1. anatase TiO2 (I41/amd), Mn on Ti's site, net spin 4 μB at charge -1 and 5 μB at charge -2: HISS (remark: this method missed its lab check) charge-state transition level (−/2−) referenced to the VBM 3.55 eV, charge-state transition level (−/2−) under the CBM 0.92 eV
2. Si, nearest-neighbor Au_{Si}–Al_{Si} pair, charge-state-specific ground-state geometry: r2SCAN meta-GGA (remark: the spin is unsure) charge-state transition level (0/−) referenced to the VBM 0.44 eV, pressure coefficient of ε(0/-1) − EV -4 meV/GPa, pressure derivative of the (0/-1) level depth below the conduction-band minimum -14 meV/GPa